{"formula": "Pt2Pd", "sg": "I4/mmm, tetragonal", "case": "(110)-oriented surface, t_film = 3.9 Å", "xc": "SevenNet-0 (machine-learned potential)", "surface energy per unit area [J/m²]": 1.60}
{"formula": "Hf3ZrNi4Ga2Sb2", "sg": "C2, monoclinic", "xc": "SG4", "computed band gap [eV]": 0.45}
{"formula": "Co2PtAl4", "sg": "C2/m, monoclinic", "xc": "r²SCAN", "atomic volume [Å3/atom]": 13.4}
{"formula": "ZrTaV2Ge2", "sg": "P4mm, tetragonal", "case": "neutral Zr self-interstitial (Zr_i), supercell size: 24 atoms", "xc": "HSE", "electronic density of states near the Fermi level (within about 0.4 eV) [states/eV per atom]": 0.398}
{"formula": "Pt3Sn4", "sg": "C2/m, monoclinic", "case": "(001)-oriented surface, t_film = 10.8 Å", "xc": "HSE12s", "electronic density of states near the Fermi level (within about 0.2 eV) [states/eV per atom]": 0.413}
{"formula": "Ag2TlAsS4", "sg": "I222, orthorhombic", "case": "(001)-oriented surface, t_film = 12.1 Å", "xc": "PET-MAD-S 1.6 (machine-learned potential)", "surface energy per unit area [J/m²]": 0.19}
{"formula": "Ti2PdCu2", "sg": "P4/nmm, tetragonal", "case": "(110)-oriented surface, t_film = 4.5 Å", "xc": "HSEsol", "work function φ [eV]": 4.29}
{"formula": "RuCu3Al6", "sg": "P3m1", "case": "neutral Al vacancy (site 3 of 6), 30-atom cell", "xc": "HSE", "electronic density of states near the Fermi level (within about 0.4 eV) [states/eV per atom]": 0.236}
{"formula": "Sr2Ta2O7", "sg": "C2/m, monoclinic", "case": "(110)-oriented surface, t_film = 16.7 Å", "xc": "GGA-PBEsol", "electron affinity χ [eV]": 2.08}
{"formula": "TaSn4S7Se3", "sg": "P3m1", "case": "In substituting for Sn (site 3 of 4), 1 in 12", "xc": "mBEEF", "electronic density of states near the Fermi level (within about 0.4 eV) [states/eV per atom]": 0.215}
{"formula": "CdZn5Se4Te2", "sg": "Cm", "case": "Hg substituting for Zn (site 5 of 5), 1 in 15", "xc": "ωB97X", "computed widest gap in the density of states around E_F [eV]": 5.982, "computed HOMO-LUMO gap [eV]": 5.982}
{"formula": "USiSe", "sg": "I4/mmm, tetragonal", "xc": "LDA (VWN)", "electronic density of states near the Fermi level (within about 0.4 eV) [states/eV per atom]": 1.762, "near-E_F spin polarization [%]": 52.94, "largest local spin magnetic moment μ_spin [μ_B]": 1.364}
{"formula": "MnS2O6F2", "sg": "P-3, trigonal", "xc": "vdW-DF-cx", "largest local spin magnetic moment μ_spin [μ_B]": 4.527}
{"formula": "Sc6ZnSnN8", "sg": "P-42m, tetragonal", "case": "Y-on-Sc substitution (Y_Sc) (site 2 of 3), site fraction 1/12", "xc": "DFT-LDA", "remark": "doubtful: it includes the strain energy of another functional's geometry", "substitution energy E_sub [eV]": 0.59}
{"formula": "Mg2CdHgSe4", "sg": "I-42m", "xc": "HSE", "computed widest gap in the density of states around E_F [eV]": 1.958, "computed HOMO-LUMO gap [eV]": 1.958}
{"formula": "Fr8HfZrTe8", "sg": "Amm2, orthorhombic", "xc": "HSE", "formation energy from the elements [eV/atom]": -1.15}